Calculated properties

At the MACE-MPA-0 (machine-learned potential) level, Cu₂InAlO₄ (No. 164) shows a Hill-averaged shear modulus GH of 42.74 GPa, a VRH Young's modulus of 115.6 GPa, an elastic stiffness c11 of 172.8 GPa, an elastic stiffness c12 of 81.48 GPa, an elastic stiffness c13 of 87.89 GPa and an elastic stiffness c33 of 378.4 GPa.
According to DFT-PBE, In₃Sb₂P (No. 119) (remark: doubtful) has a Hill-averaged shear modulus GH of 16.58 GPa, a VRH Young's modulus of 43.96 GPa, an elastic stiffness c11 of 60.84 GPa, an elastic stiffness c12 of 34.40 GPa, an elastic stiffness c13 of 32.17 GPa and an elastic stiffness c33 of 60.01 GPa.